Calculated properties

Crystal, Symmetry, Case, Method, Remark, Result
molybdenum, Im-3m, "cleavage fracture on a (100) plane decorated with Ru_Mo substitutional defects, Γ_Ru = 2.52 nm⁻² (1 per 4 primitive 2D cells), cell charge q = 0, cleaved between atomic planes spaced by 1.58 Å", PBEsol on rescaled r2SCAN geometries, not checked against measurements; may be of another magnetic state, "change in rigid work of separation per Ru atom relative to the pure crystal -1.12 eV; peak cohesive stress in unrelaxed cleavage, approximated by the stress at r2SCAN's peak-stress opening 40.2 GPa; relative change in peak traction compared with the pure crystal, estimated at the r2SCAN peak opening -4.8 %"
Al, Fm-3m, "randomly placed Zn atoms on Al sites, 12.0 per 100 lattice sites", LDA on PBEsol geometries, -, "g(E_F), electronic density of states per atom at the Fermi level 0.37 states/(eV atom)"
first intermediate (INT1) of NH3-promoted hydrolytic Si–N scission in the SiN_x model cluster Si(OH)2F-NHSiH3 in water, -, "3 further explicit waters, etchant at 1 mol/L, associative path; at this point: adduct", B3LYP-D4/C-PCM, -, Si-N bond distance (bond to the leaving group) 1.733 Å
galena (PbS), Fm-3m, Ta on Pb's site, DD-RSH-CAM, -, "nearest-neighbor Ta-S distance (charge state +3) 2.45 Å; Δr(Ta) from the lattice site, q = +3 0.00 Å"
amorphous In-Ga-Zn oxide (In:Ga:Zn = 2:3:1), -, "O atom (bonded to 2 In and 1 Ga; 3.03 Å from the defect) at interstitial H (charge +1; as a hydroxyl; nearest metals Ga at 2.5 Å, In at 2.6 Å, In at 2.6 Å, In at 2.8 Å and Zn at 3.2 Å)", r²SCAN, "not checked against measurements; a learned potential made the glass; includes a lasting rearrangement of the glass; without the cell's charged background, about 0.2 eV higher per unit of positive charge; with the core hole its sign may differ", initial-state O 1s binding energy relative to the average for oxygen in the defect-free film -0.23 eV; initial-state O 1s core-level binding energy shift relative to the same atom in the defect-free structure 0.02 eV
interstitial H in a non-crystalline In-Ga-Zn mixed oxide (In:Ga:Zn = 1:1:2 by moles of metal), -, -, HISS + transition-state theory with r2SCAN prefactors, "a learned potential made the glass; the activation energy is too high, to judge by measurements", "inter-sample standard deviation of the diffusivity activation energy, charge state +1, between 100 and 400 °C 0.17 eV"
otherwise H-covered Si(001)-2×1, -, "reaction Sb(CH3)3(g) → Sb(CH3)2* + CH3* (dissociative adsorption) at neighbouring atoms of two dimers in one row (bare Si and bare Si), 2.36 nm² cell", r2SCAN+rVV10, this method missed its lab check on barriers, energy barrier measured from the adsorbed state 1.33 eV; relative energy of the transition state (zero = separated reactants) -0.08 eV; barrier for the reverse reaction 2.93 eV
monoclinic hafnia, P21/c, "magnesium–tungsten defect pair (MgHf–WHf), charge -1, spin 1/2, about C1 symmetry, nucleus: Hf with 7 O at 2.04 to 2.24 Å, 3.48 Å from the atom with the most spin", PBEsol on HSE06 geometries, -, net unpaired spin inside the atomic Voronoi polyhedron 0.004 electrons
gas-phase reaction between Zn(C2H5)2 and atomic O yielding Zn(CH3CH)(C2H5) and OH by abstraction, -, -, ωB97X-D3(BJ), -, "Zn Hirshfeld charge (first product) 0.45 e; new O–H bond length in the second product 0.98 Å; O-H Mayer BO (bond formed, product 2) 0.99; Hirshfeld (stockholder) charge on the second product's O atom -0.17 e"
solid Gd(thd)3(C7H10N2) (C7H10N2 has SMILES CN(C)c1ccncc1), -, "P21 molecular solid, Z(prim) = 2, packing assumed isostructural with the Tb analogue (hypothetical)", rev-vdW-DF2, -, average Gd–O bond length 2.316 Å; average Gd–N bond length 2.529 Å; smallest intermolecular C–H separation 2.68 Å; shortest nonbonded H...H distance between molecules 2.12 Å; shortest nonbonded C...C distance between molecules 3.39 Å; smallest intermolecular Gd–C separation 4.27 Å
a-InZnO (In:Zn = 5:1), -, "O atom (bonded to 4 In; 2.96 Å from the defect) at interstitial H (charge -1; as H on metal; nearest metals In at 1.9 Å, In at 2.0 Å, In at 2.9 Å, In at 3.1 Å and In at 3.3 Å)", r²SCAN, "such values missed their lab check; a learned potential made the glass; usually not the lowest form at this charge; includes a lasting rearrangement of the glass; the sign means little, as η is near 1", ¹⁷O quadrupole coupling constant (C_Q) -1.41 MHz; electric field gradient asymmetry parameter 0.92
aluminum nitride, -, "nickel substituting for aluminum (NiAl), charge state -2, 1 unpaired electron, free-carrier scattering neglected, directionally averaged", r2SCAN + T-matrix and Boltzmann transport, this method missed its lab check on dopants that give free carriers; the defect's scattering is probably a little low; leaves out scattering by the defect's spin or reorientation, defect concentration at which κ_latt(300 K) is 10% below its defect-free value 3e+18 per cm³; defect concentration at which κ_latt(300 K) is 50% below its defect-free value 5e+19 per cm³